First-principles data

crystal & space group & case & functional & remark & result \\
\hline
wurtzite aluminium nitride & - & Ca atom occupying an Al lattice site adjacent to a Hf atom occupying an Al lattice site (Ca_Al–Hf_Al), charge +1, spin 1/2, about C1 symmetry, nucleus: N with 4 Al at 1.85 to 1.90 Å, 2.78 Å from the atom with the most spin & HSE06 & - & isotropic hyperfine parameter A_iso of ¹⁴N 3.44 MHz; nitrogen-14 anisotropic hyperfine parameter (A∥ − a)/2 3.08 MHz; ¹⁴N quadrupole coupling constant e²qQ/h 0.11 MHz; η_Q 0.72; site spin magnetisation (Voronoi-cell integration) 0.053 electrons; s contribution to the site's PAW-sphere spin magnetisation 0.002 electrons \\
cubic BN (boron nitride) & F4̄3m & Ti atom occupying a B lattice site (Ti_B), charge -1, spin 1, about Td symmetry, nucleus: N with 4 B at 1.56 to 1.59 Å, 3.0 Å from the atom with the most spin, mean of 12 alike & r2SCAN on HSE06 geometries & in a test radical the isotropic part was over 25% off the all-electron value & isotropic hyperfine parameter A_iso of ¹⁴N 0.57 MHz; nitrogen-14 anisotropic hyperfine parameter (A∥ − a)/2 0.19 MHz \\
wurtzite gallium mononitride & P6₃mc & Mg atom occupying a Ga lattice site adjacent to a Zn atom occupying a Ga lattice site (Mg_Ga–Zn_Ga), charge 0, spin 1, about Cs symmetry, nucleus: N with 2 Ga at 1.92 Å, 1 Zn at 2.08 Å and 1 Mg at 2.09 Å, with the most spin & PBEsol on HSE06 geometries & probably depends on the cell's size; not a gapped ground state in this method & isotropic hyperfine parameter A_iso of ¹⁴N 4.92 MHz; nitrogen-14 anisotropic hyperfine parameter (A∥ − a)/2 7.37 MHz; ¹⁴N quadrupole coupling constant e²qQ/h 1.49 MHz; site spin magnetisation (Voronoi-cell integration) 0.377 electrons \\